Simulation summary

Crystal; System; Functional; Remark; Result
IrGe contact on AlN (101̄0); -; r2SCAN with HSE06 band edges; this method failed its lab check; "φBn 3.05 eV; φBp 2.55 eV"
oxygen interstitial at the NiGe(101)/Ge(111) interface; 1.79 x 10^14 cm^-2; HSE06; "another sort of site lies lower; an idealized interface; the same calculation in r2SCAN failed its lab check"; "E(interstitial in Ge interior) − E(main interface site) 0.65 eV; total energy with the impurity replacing Ge in the first atomic layer of NiGe minus that with it at the main interface site -0.19 eV; E(interstitial at interface) − E(main interface site) 0.00 eV; relative energy of an interstitial in the bulk of NiGe (main interface site as zero) 2.02 eV"
NbGe2 on diamond(001); -; r²SCAN; -; specific interface energy γi 4.42 J/m2
AgZn contact on In₂AsP (001); -; r2SCAN with HSE06 band edges; this method failed its lab check; "φBn 0.00 eV; φBp 0.75 eV"